Calculated properties

the tetragonal V2Mn3Al (1 1 0) surface (space group P4/mmm) (d_slab = 8.1 Å) was studied in r²SCAN (remark: doubtful), where its average nearest-neighbor distance equals 2.571 angstrom, its vertical distance between the film's topmost and bottommost nuclei equals 6.675 angstrom and its min. internuclear distance equals 2.547 angstrom.

Te incorporated on the S sublattice (site 3 of 3) in triclinic SrAg2GeS3Se (space group P1) (1 in every 12 substituted) was studied in HSE (remark: doubtful: it includes the strain energy of another functional's geometry), where its substitution energy E_sub equals 0.80 eV.

Within vdW-DF-C09, the tetragonal Sr3YZn4 (1 1 0) surface (space group P4/mmm) (d_slab = 7.9 Å) is found to have an electron work function of 1.69 eV.

Ir incorporated on the Bi sublattice (site 2 of 2) in rhombohedral barium bismuthate (space group R-3) (1 in every 8 substituted) was studied in BEEF-vdW (remark: doubtful: it includes the strain energy of another functional's geometry), where its substitution energy E_sub equals 1.39 eV.

the monoclinic La2PdIn2 (0 1 0) surface (space group C2/m) (d_slab = 8.0 Å) was studied in r²SCAN+SOC (remark: doubtful: it includes the strain energy of another functional's geometry), where its surface energy equals 0.92 J/m^2.

the triclinic Ba2Sr2Ca3 (0 0 1) surface (space group P-1) (d_slab = 17.4 Å) was studied in r²SCAN, where its average nearest-neighbor distance equals 3.946 angstrom, its vertical distance between the film's topmost and bottommost nuclei equals 16.70 angstrom and its min. internuclear distance equals 3.878 angstrom.

Within r²SCAN, Pt3Ni5Ge5Si3 (space group Cm) is found to have a density of electronic states g(E) within roughly 0.4 eV on either side of the Fermi level of 0.309 states/eV per atom.

Si incorporated on the O sublattice (next to 2 Nb and 1 Sc) in monoclinic wolframite scandium niobate (with 12.5% silicon) was studied in HSE, where its a equals 4.747 angstrom, its unit-cell edge length b equals 6.403 angstrom, its lattice parameter c equals 5.264 angstrom, its average distance from the impurity site to the 3 nearest atoms equals 2.396 angstrom and its relative variation of the volume per atom equals 12.25 %.

Within r²SCAN+rVV10, Fe2Pd9Ni (space group P4/mmm) is found to have a density of electronic states g(E) within roughly 0.4 eV on either side of the Fermi level of 0.814 states/eV per atom, an electron spin polarization in an energy window around EF of -46.37 % and a highest spin magnetic moment among all atomic sites of 3.558 μ_B.

Within SOGGA, the double perovskite MgLa2RhO6 (0 1 0) surface (d_slab = 11.2 Å) (remark: doubtful: it includes the strain energy of another functional's geometry) is found to have a surface energy of 1.39 J/m^2.

Re incorporated on the Au sublattice (next to 10 Au and 2 Sn) in ζ′-Au5Sn (1 in every 20 substituted) was studied in GGA-PBEsol (remark: doubtful), where its substitution energy E_sub equals 2.44 eV.

Within HSE, the tetragonal Cd3Zn2S3Te2 (1 0 0) surface (space group I-4m2) (d_slab = 4.2 Å) is found to have a theoretical band gap Eg of 2.35 eV.

Within HSE, triclinic Ca2In4O7N (space group P1) (intermediate pair configuration) (remark: doubtful) is found to have a theoretical maximum bandgap in the neighbourhood of the Fermi energy of 0.924 eV.

Within r²SCAN+rVV10, a neutral Bi vacancy (site 1 of 4) in tetragonal Ca4Ni3Bi8 (space group P-4m2) (30 atoms per supercell, pure elements as reference) (remark: doubtful: the cells may differ in a second way, such as a distortion that only some of them made, so their differences needn't come from the stated change) is found to have an energy of formation of 0.79 eV.

the rhombohedral KBiSSe (11-20) surface (space group R3m) (d_slab = 10.4 Å) was studied in WC, where its CBM depth below vacuum equals 3.14 eV.

Within HSEsol, the orthorhombic Sc2Pt5Zn (1 0 0) surface (space group Pbam) (d_slab = 11.1 Å) is found to have an electron work function of 4.07 eV.

Pt2Ni2Cu2Al9 (space group P-3m1) was studied in r²SCAN, where its a equals 4.139 angstrom and its lattice parameter c equals 14.97 angstrom.

The (100) surface of YTi2Co2 (space group I4/mmm) (8.2 Å film) was studied in GGA-PBEsol, where its electron work function equals 3.81 eV.

A neutral Mg vacancy (next to 4 Ga and 8 Mg) in monoclinic Mg5In2Ga (space group C2/m) (32 atoms per supercell, pure elements as reference) was studied in GGA-PBEsol (remark: doubtful), where its energy of formation equals 0.54 eV.

Within GGA-PBEsol, Mg incorporated on the Cu sublattice in orthorhombic Cu2GeS3 (copper germanium sulfide) (space group Imm2) (1 in every 10 substituted) is found to have a substitution energy E_sub of -1.42 eV.

Neutral interstitial Cu in tetragonal Ba2Sr2Cu (space group P4/mmm) (30-atom supercell) was studied in HSE, where its density of electronic states g(E) within roughly 0.4 eV on either side of the Fermi level equals 0.870 states/eV per atom.

tetragonal NpCl4 (neptunium tetrachloride) (space group I4_1/amd) was studied in HSE, where its magnetic moment equals 0.60 μB/atom.

monoclinic SnGeSi7C3 (space group Cm) was studied in r²SCAN, where its E_form equals 0.38 eV atom⁻¹.

Within DFT-LDA, a neutral Se vacancy in a sheet of Hf5S8Se2 (30-atom supercell) (remark: doubtful: the moment doesn't fit the electron count, so bands are partly filled on this k-mesh) is found to have a total magnetic moment per cell of 0.683 μ_B and a highest spin magnetic moment among all atomic sites of 0.202 μ_B.